Simulation summary

We ran r2SCAN+rVV10//rev-vdW-DF2 on (CH3)2NNH2(ads) on Ru(0001) precovered with cyclopentadienyl (Cp) groups at 1.9 per nm² (1.59 nm² cell) (remark: the same calculation in rev-vdW-DF2 missed its lab check on clean surfaces; the clean surface's cell may differ in width) and found that its change in adsorption energy relative to the clean surface (positive = weaker binding) is 0.54 eV.
We ran RPBE//rev-vdW-DF2 on Rh(EtCp)(cod) adsorbed on Rh(211) precovered with 11.2 H per nm² (1.78 nm² cell, cod: 1,5-cyclooctadiene) (remark: the same calculation in rev-vdW-DF2 missed its lab check on clean surfaces; an adsorbate's ring lies on the surface, and has nearly left its metal; an adsorbed state may be short-lived) and found that its change in adsorption energy relative to the clean surface (positive = weaker binding) is 0.77 eV.
We ran RPBE//rev-vdW-DF2 on SiHCl2(ads) on Si-terminated t-MoSi2(112) (Cl precoverage = 8.1 nm⁻²) (1.24 nm² cell) (remark: the same calculation in rev-vdW-DF2 missed its lab check on clean surfaces; the surface itself rearranges; the layer rearranges into a lower form than its reference; an adsorbed state may be short-lived; the layer has a lower arrangement that the search missed; may include a further rebuilding of the surface) and found that its change in adsorption energy relative to the clean surface (positive = weaker binding) is 2.49 eV.
When AlI3 adsorbed on Al/Rh-terminated RhAl(110) precovered with 15.8 Al per nm² (1.01 nm² cell) is calculated with RPBE//rev-vdW-DF2 (remark: the same calculation in rev-vdW-DF2 missed its lab check on clean surfaces; the surface itself rearranges; an adsorbed state may be short-lived; it may split as it lands; the clean surface was searched harder than the layer), the change in adsorption energy relative to the clean surface (positive = weaker binding) is 0.24 eV.
We ran RPBE//rev-vdW-DF2 on SiH3N(CH3)2 adsorbed on Si-terminated NbSi2(10-12) precovered with 3.9 N(CH3)2 per nm² (1.53 nm² cell) (remark: the same calculation in rev-vdW-DF2 missed its lab check on clean surfaces; an adsorbed state may be short-lived; it may split as it lands; it binds differently on the clean surface) and found that its change in adsorption energy relative to the clean surface (positive = weaker binding) is 0.88 eV.
We ran r2SCAN+rVV10//rev-vdW-DF2 on H2O adsorbed on the Mo(110) surface with 2.3 preadsorbed acetylacetonate ligands per nm² (1.75 nm² cell, acac: acetylacetonate) (remark: the same calculation in rev-vdW-DF2 missed its lab check on clean surfaces; the layer has a lower arrangement that the search missed; the clean surface's cell may differ in width) and found that its change in adsorption energy relative to the clean surface (positive = weaker binding) is -0.18 eV.
We ran r2SCAN+rVV10//rev-vdW-DF2 on BH2 adsorbed on the Ir(211) surface with 1.6 preadsorbed acetylacetonate ligands per nm² (1.82 nm² cell, acac: acetylacetonate) (remark: the same calculation in rev-vdW-DF2 missed its lab check on clean surfaces; the layer rearranges into a lower form than its reference; an adsorbed state may be short-lived; the search may have missed a lower arrangement of the layer; the clean surface's cell may differ in width) and found that its change in adsorption energy relative to the clean surface (positive = weaker binding) is 0.10 eV.
When adsorbed Si2H6 on the Si-terminated CoSi2(111) slab with a preadsorbed acac coverage of 3.4 nm⁻² (1.49 nm² cell, acac: acetylacetonate) is calculated with r2SCAN+rVV10//rev-vdW-DF2 (remark: the same calculation in rev-vdW-DF2 missed its lab check on clean surfaces; the layer has a lower arrangement that the search missed; the clean surface's cell may differ in width), the change in adsorption energy relative to the clean surface (positive = weaker binding) is 0.07 eV.
When Co(acac)2 adsorbed on Al/Co-terminated CoAl(110) precovered with 5.0 CH3 per nm² (1.6 nm² cell, acac: acetylacetonate) is calculated with rev-vdW-DF2 (remark: this method missed its lab check on clean surfaces; the program warned about an electronic state; it binds differently on the clean surface), the change in adsorption energy relative to the clean surface (positive = weaker binding) is 2.20 eV.
We ran optB88-vdW//rev-vdW-DF2 on Al(CH3)2Cl adsorbed on an Al3Sc(111) surface terminated by aluminum and scandium and already carrying 3.0 cyclopentadienyl ligands per square nanometer (2.03 nm² cell) (remark: the same calculation in rev-vdW-DF2 missed its lab check on clean surfaces; the surface itself rearranges; an adsorbed state may be short-lived; may include a further rebuilding of the surface; the clean surface's cell may differ in width) and found that its change in adsorption energy relative to the clean surface (positive = weaker binding) is 0.41 eV.
We ran RPBE//rev-vdW-DF2 on SiH2Cl adsorbed on Si-terminated MnP-type RhSi(011) (axes b < a < c) precovered with 4.4 CH2CHCH2 per nm² (1.58 nm² cell) (remark: the same calculation in rev-vdW-DF2 missed its lab check on clean surfaces; the layer rearranges into a higher form than its reference, and a lower one may exist; an adsorbed state may be short-lived) and found that its change in adsorption energy relative to the clean surface (positive = weaker binding) is 1.01 eV.
We ran RPBE//rev-vdW-DF2 on SiH2Cl adsorbate on the Co/Si-terminated CoSi(100) surface carrying 1.9 C2H5C5H4 per nm² (1.56 nm² cell) (remark: the same calculation in rev-vdW-DF2 missed its lab check on clean surfaces; the clean surface's cell may differ in width) and found that its change in adsorption energy relative to the clean surface (positive = weaker binding) is 0.14 eV.
We ran optB88-vdW//rev-vdW-DF2 on CO adsorbed on Al-terminated RuAl(100) precovered with 11.2 CO per nm² (1.07 nm² cell) (remark: the same calculation in rev-vdW-DF2 missed its lab check on clean surfaces; it binds differently on the clean surface) and found that its change in adsorption energy relative to the clean surface (positive = weaker binding) is 0.76 eV.
We ran r2SCAN+rVV10//rev-vdW-DF2 on SiH3 adsorbed on Si-terminated IrSi(011) (axes b < a < c) precovered with 8.9 CH3 per nm² (1.57 nm² cell) (remark: the same calculation in rev-vdW-DF2 missed its lab check on clean surfaces; an adsorbed state may be short-lived; the layer has a lower arrangement that the search missed) and found that its change in adsorption energy relative to the clean surface (positive = weaker binding) is 0.65 eV.
When TiI4 adsorbed on Al-terminated γ-TiAl(110) precovered with 6.6 C2H5 per nm² (1.37 nm² cell) is calculated with RPBE//rev-vdW-DF2 (remark: the same calculation in rev-vdW-DF2 missed its lab check on clean surfaces; the surface itself rearranges; may include the slab's own magnetism; the program warned about an electronic state; may include a further rebuilding of the surface; it binds differently on the clean surface), the change in adsorption energy relative to the clean surface (positive = weaker binding) is 0.46 eV.
When SiH3 adsorbate on Ni/Si-terminated NiSi(111) with a preadsorbed iPr-amd density of 1.3 nm⁻² (1.54 nm² cell, iPr-amd: N,N'-diisopropylacetamidinate) is calculated with rev-vdW-DF2 (remark: this method missed its lab check on clean surfaces; the clean surface's cell may differ in width), the change in adsorption energy relative to the clean surface (positive = weaker binding) is 0.12 eV.
We ran optB88-vdW//rev-vdW-DF2 on Al(CH3)3 on Al-terminated Al3Ti(110) with 8.6 Br atoms per nm² preadsorbed (1.4 nm² cell) (remark: the same calculation in rev-vdW-DF2 missed its lab check on clean surfaces; the surface itself rearranges; the layer rearranges into a lower form than its reference; an adsorbed state may be short-lived; it may split as it lands; the layer has a lower arrangement that the search missed; may include a further rebuilding of the surface; it binds differently on the clean surface) and found that its change in adsorption energy relative to the clean surface (positive = weaker binding) is 0.27 eV.
When SiH2I adsorbed on Ni-terminated δ-Ni2Si(100) (axes b < a < c) precovered with 5.7 I per nm² (1.05 nm² cell) is calculated with r2SCAN+rVV10//rev-vdW-DF2 (remark: the same calculation in rev-vdW-DF2 missed its lab check on clean surfaces; an adsorbed state may be short-lived; a pose with a barely broken bond is lower), the change in adsorption energy relative to the clean surface (positive = weaker binding) is 1.64 eV.